Computed values

PBE0-D3(BJ)//ωB97X-D3(BJ) predicts that gaseous Co(EtCp)(HCOO) (remark: a ground state's spin is unsure) has an energy of the doublet relative to the quartet of 33.6 kJ/mol. ωB97M-V//ωB97X-D3(BJ) predicts that gaseous Rh(CH3O)3F3 (remark: the doublet is spin-contaminated, so the true gap may be twice this) has an energy of the doublet relative to the quartet of 7.5 kJ/mol.